Compound & Symmetry & System & Method & Result & lab value \\
\hline
(001)-oriented face-centered cubic palladium surface & - & slab thickness = 7.7 Å & LDA+SOC & density of electronic states g(E) within roughly 0.2 eV on either side of the Fermi level 2.047 states/eV per atom & - \\
(11$\bar{2}$0)-oriented ordered In$_{0.8}$Al$_{0.2}$P$_{0.8}$As$_{0.2}$ surface & R3m, no. 160 & slab thickness = 4.1 Å & DFT-PBEsol & average nearest-neighbour interatomic distance 2.444 Å; height difference between the highest and lowest nuclei in the film 2.911 Å; minimum atomic pair distance r$_{min}$ 2.299 Å & - \\
ordered Ge$_{0.25}$Si$_{0.75}$ & P1, no. 1 & neutral Ge vacancy (site 3 of 3), 24-atom supercell & DFT-PBEsol & average outward movement of the atoms coordinating the defect site -0.127 Å; largest host-atom relaxation distance 0.370 Å & - \\
ordered Zn$_{0.25}$Cd$_{0.75}$Te & P$\bar{4}$3m, no. 215 & - & DFT (LDA) & volumetric mass density 6.013 g/cm³; average nearest-neighbour interatomic distance 2.679 Å; a-axis length 6.317 Å; average nearest-neighbor distance around Zn (CN = 4) 2.621 Å; average nearest-neighbor distance around Cd (CN = 4) 2.776 Å & - \\
LaBiGa2O6 & R3 & neutral Ga vacancy (site 1 of 2), 30-atom cell, from the pure elements & SevenNet-0+D3(BJ) (machine-learned potential) & defect formation enthalpy ΔH$_f$ 6.80 eV & - \\
zirconium platinum germanide (ZrPtGe) & F$\bar{4}$3m, no. 216 & (110) slab, slab thickness = 8.7 Å & DFT-PBEsol & average nearest-neighbour interatomic distance 2.575 Å; height difference between the highest and lowest nuclei in the film 6.522 Å; minimum atomic pair distance r$_{min}$ 2.520 Å & - \\
(010)-oriented ordered Hf$_{0.5}$Zr$_{0.5}$O$_2$ surface & Pmmn, no. 59 & slab thickness = 5.4 Å & DFT-PBE & ionization potential (IP) 4.86 eV & - \\
(11$\bar{2}$0)-oriented 4H-zinc sulphide surface & - & slab thickness = 5.8 Å & DFT-PBE & ionization potential (IP) 6.18 eV & ZnS (phase not stated): ionisation energy 7.5 eV \\
Mg2ZnO3 & P-3m1 & (11-20) surface, 6.0 Å film & PBE+D3 & electron affinity χ 3.47 eV & - \\
(110)-oriented intermetallic TiMoFe$_2$ surface & P4/mmm, no. 123 & slab thickness = 4.2 Å & DFT (LDA) & density of electronic states g(E) within roughly 0.2 eV on either side of the Fermi level 0.938 states/eV per atom; largest on-site spin moment 0.000 Bohr magnetons & - \\
Cd3SeTe2 & Imm2 & (010) surface, 20.6 Å film & r²SCAN+D4 & ionization potential (IP) 5.62 eV & - \\
L10 FePt & P4/mmm & (110) surface, 3.8 Å film & DFT-PBEsol & average nearest-neighbour interatomic distance 2.560 Å; height difference between the highest and lowest nuclei in the film 1.870 Å; minimum atomic pair distance r$_{min}$ 2.544 Å & - \\